With LDA on r2SCAN+rVV10 geometries, we obtain for tetragonal (P4mm) PbTiO3(001) sandwiched between NbO2-terminated SrNbO3(001) electrodes under short-circuit conditions (17 cation planes thick, ending in PbO, cubic perovskite SrNbO3 strained to fit the film, started as one domain, polarity named as it started) (remark: the same calculation in HSE06 missed its lab check; the film split into two opposed domains, so its polarization and field are only means; the relaxation didn't fully converge; sensitive to the k-mesh; sensitive to spin; carriers spilled into the film in r2SCAN+rVV10, so barriers and fields reflect a pinned band edge, not the interface; rough, as the potential in the film isn't linear) an electron Schottky barrier height with polarization pointing away from the interface of -0.56 eV, an electron injection barrier at the electrode to which the polarization points of -0.68 eV, a hole SBH at the interface on the tail side of the polarization vector of 2.02 eV and a p-type Schottky barrier with polarisation pointing towards the interface of 2.15 eV.

With LAK on r2SCAN geometries, we obtain for an O atom (bonded to 2 Ga and 1 Zn; 3.06 Å from the defect) at an O vacancy (charge +2; the missing O was bonded to 3 Ga; nearest metals Ga at 2.3 Å, Ga at 2.3 Å, Ga at 2.9 Å, Zn at 3.0 Å and Ga at 3.0 Å) in amorphous 1:4:1 indium-gallium-zinc oxide (remark: such values missed their lab check; a learned potential made the glass; includes a lasting rearrangement of the glass; the sign means little, as η is near 1) a ¹⁷O quadrupolar coupling constant C_Q of -4.35 MHz.

With r2SCAN ΔSCF on r2SCAN+rVV10 geometries, we obtain for an N atom (bonded to H and 2 C, and to Si of the surface) of intact adsorbed HNEtMe on CoSi2(111) (bare, Si-Co-Si termination) (coverage 0.91 per nm²) (remark: not checked against measurements) a core-level N 1s binding-energy shift (relative to N bonded to H and 2 C in gaseous HNEtMe, after adding the adsorbate-free surface's work function) of 1.25 eV, an initial-state part of the N 1s shift (relative to N bonded to H and 2 C in gaseous HNEtMe, after adding the adsorbate-free surface's work function) of 4.08 eV and a final-state (screening) part of the N 1s shift (relative to N bonded to H and 2 C in gaseous HNEtMe, after adding the adsorbate-free surface's work function) of -2.83 eV.

With r²SCAN, we obtain for SiC (space group F-43m) (in biaxial tension in (111), equal strains in the plane, free along its normal) a d(Si–C) of the most stretched bond at biaxial strain ε = 22% of 2.247 Å, a d(Si–C) of the most stretched bond at biaxial strain ε = 24% of 2.282 Å and a d(Si–C) of the most stretched bond at biaxial strain ε = 26% of 2.316 Å.

Calculations on hafnium incorporated on the aluminum sublattice adjacent to fluorine incorporated on the oxygen sublattice (Hf_{Al}–F_{O}) in theta-aluminum oxide (space group C2/m) (charge -1, spin 1/2, on the O site with 3 Al at a mean 1.83 Å and the Al site with 6 O at a mean 1.93 Å, about C1 symmetry, nucleus: Hf with 5 O at 2.07 to 2.38 Å and 1 F at 2.20 Å, part of the defect and with the most spin) with DD-PBE0 on HSE06 geometries (remark: hardly checked against measurements for such a metal; the orbital term is left out, and may be large; the isotropic part lacks core polarization) yield an isotropic component of the ¹⁷⁷Hf hyperfine tensor of 26.5 MHz and a ¹⁷⁷Hf dipolar HFC A_dip (A∥ = A_iso + 2A_dip) of -15.2 MHz.

Calculations on the etch step (*N)SiF3 + COF2(g) → *N(COF) + SiF4(g) (COF2 breaking the last Si-N back bond; once the site has reacted with 2 HF) on β-Si3N4(0001) (F: 6.0 nm⁻², NH: 6.0 nm⁻²) (1.50 nm² cell) with transition-state theory on HSE06-D3(BJ)//r2SCAN+rVV10 (remark: r2SCAN+rVV10 missed its lab check on barriers) yield a log base 10 of the number of barrier crossings per second per open site from the gas at 25 °C and 1 Torr of -43.1, a log base 10 of the number of barrier crossings per second per open site from the gas at 250 °C and 1 Torr of -24.5, a log base 10 of the number of barrier crossings per second per open site from the gas at 600 °C and 1 Torr of -14.4, a log10(k/s⁻¹) for barrier crossing from the adsorbed state at 25 °C of -37.1, a log10(k/s⁻¹) for barrier crossing from the adsorbed state at 250 °C of -16.7 and a log10(k/s⁻¹) for barrier crossing from the adsorbed state at 600 °C of -5.7.

With ωB97M-V/SMD//B3LYP-D4, we obtain for the first transition state in the aqueous oxidation of the Si-Si bond of Si(OH)-Si at a corner of a ten-atom cage cut from silicon and capped with H, as on a (111) face (a cluster model of silicon) by peracetic acid with HF (3 further explicit waters, etchant at 1 mol/L, its parts already together, multistep oxidation; at this point: Si-O forms and 2 H transfers) a Si(central)–Si(leaving) Wiberg index of 0.81, a central Si atomic charge (IAO) of 0.67 e, an IAO atomic charge on the departing Si atom of 0.06 e and a Wiberg bond index of the forming Si–O bond of 0.29.

Calculations on the transfer of one chlorine atom from Al(CH3)2Cl* to the surface, leaving Al(CH3)2*, on I-modified Al3Sc(111) (Al/Sc-terminated, 5.2 preadsorbed I/nm²) (1.16 nm² cell) with RPBE//rev-vdW-DF2 (remark: the saddle has no imaginary mode on a rigid slab; any barrier to entering the layer is left out) yield an ETS − E(gas-phase reactant) of 0.53 eV.

With r²SCAN, we obtain for near-interface O interstitial in the m-HfO2(001)/a-SiO2 stack (6.3 Å into the monoclinic HfO2 from interface 1, bonded to 3 Hf + 1 O at charge +2, bonded to 3 Hf at charge -2, Fermi level at the VBM of monoclinic HfO2, against O2 molecules) (remark: one site in one model; not checked against measurements) a formation energy (q = +2) of 0.30 eV, a formation energy (q = +1) of 1.08 eV, a formation energy (q = 0) of 1.59 eV and a formation energy (q = -1) of 3.22 eV.

With rev-vdW-DF2, we obtain for CH3CH2I coadsorbed with acac on Mo(110) (acac preadsorbed at 2.3 nm⁻²) (1.75 nm² cell, acac: acetylacetonate) (remark: the layer has a lower arrangement that the search missed) a q_ads (Bader) of -0.09 e, an adsorption-induced work function change of -0.27 eV and a highest adsorbate normal-mode frequency (harmonic approximation) of 3043 1/cm.

With HSE06 on r2SCAN geometries, we obtain for an O atom (bonded to 2 In and 2 Zn at 2.00 to 2.18 Å) in amorphous indium-zinc oxide (1:2 In:Zn) (defect-free, quenched sample 6) (remark: such values missed their lab check; a learned potential made the glass) a ¹⁷O quadrupolar coupling constant C_Q of -3.49 MHz.

Calculations on oxygen at an interstitial site near the junction of orthorhombic-phase Hf0.5Zr0.5O2(100) and amorphous Al2O3 (0.6 Å into the orthorhombic Hf0.5Zr0.5O2 from interface 1, bonded to 1 Al + 1 Hf + 1 O + 1 Zr at charge +2, bonded to 1 Al + 1 Hf + 1 Zr at charge -2, Fermi level at the VBM of orthorhombic Hf0.5Zr0.5O2, against O2 molecules) with HISS (remark: one site in one model; not checked against measurements) yield a formation energy (q = +1) of -0.34 eV and a formation energy (q = 0) of 1.01 eV.